Calculated properties

Formula  Symmetry  Functional  Energy relative to the P-3m1 order with 20% unlike pairs [meV/atom]
W2SSe3  P-6m2, No. 187  rev-vdW-DF2  1.383